Computed values

LiCaN (P42/mmc) by GGA-PBEsol => C13 34.69 GPa, C33 124.0 GPa, C44 33.48 GPa, ν_VRH 0.258, longitudinal sound velocity vl (polycrystalline) 7.395 km/s, speed of sound (shear waves, polycrystal) 4.224 km/s